First-principles data

* tetragonal As2 Ni4 P2 Pd1 Rh3 in I4mm: PBEsol isotropic aggregate V$_{P}$ 5.709 km/s, speed of sound (shear waves, polycrystal) 2.691 km/s, Debye temperature derived from elastic moduli 388.8 K
* Ca3Ni7SiGe in R3m: optB88-vdW N(E) within ~0.4 eV of E$_{F}$ 0.578 states/eV per atom
* rhombohedral C4 Mg3 N8 Zn1 in R$\bar{3}$m: PBEsol Voigt–Reuss–Hill shear modulus 27.43 GPa, E$_{VRH}$ 75.80 GPa, second-order elastic constant C$_{11}$ 148.2 GPa, second-order elastic constant C$_{12}$ 51.60 GPa, second-order elastic constant C$_{13}$ 66.48 GPa, second-order elastic constant C$_{33}$ 387.9 GPa
* orthorhombic Au3 Ba2 In9 Sr1 in Fmm2: r²SCAN N(E) within ~0.4 eV of E$_{F}$ 0.394 states/eV per atom, enthalpy of mixing ΔH$_{mix}$ from the I4mm end members BaAuIn$_{3}$ and SrAuIn$_{3}$ 2.066 meV atom⁻¹
* (110) tetragonal Hf8 Sn1 surface in I4/mmm, 13.4 Å film: PET-OMat-S (machine-learned potential) surface energy σ 1.75 J/m²
* Heusler NbCo$_{2}$Al in Fm$\bar{3}$m, lead substituting for cobalt, 1 in 16: r²SCAN N(E) within ~0.4 eV of E$_{F}$ 0.236 states/eV per atom, spin polarization ratio near the Fermi energy 61.01 %, M$_{tot}$ per cell 16.99 μ_B, maximum local spin moment 1.317 μ_B
* CoPd2Se4 in C2/m: PBEsol heat of formation -0.30 eV per atom
* (010) monoclinic Ca2 Ru1 Si2 surface in C2/m, 8.5 Å film: r²SCAN mean nearest-neighbor separation 2.582 angstrom, distance between the top and bottom atomic planes of the slab 6.797 angstrom, shortest nearest-neighbor distance 2.283 angstrom
* monoclinic Ba2 Ca1 Sr1 Te4 in P2/m, bromine substituting for tellurium (next to 3 Ba, 2 Ca and 1 Sr), 1 in 16: SevenNet-l3i5 (machine-learned potential) substitution energy E$_{sub}$ -0.93 eV
* CoNiCu4 in P3m1, (11-20) surface, 7.5 Å film: AM05 work function 4.10 eV
* Pd4In3Al in P4/mmm: N12 (remark: doubtful) N(E) within ~0.4 eV of E$_{F}$ 0.317 states/eV per atom
* chalcopyrite CdGeAs2 in I-42d, Cu substituting for Ge, 1 in 8: LDA (remark: doubtful: it includes the strain energy of another functional's geometry) substitution energy E$_{sub}$ 1.35 eV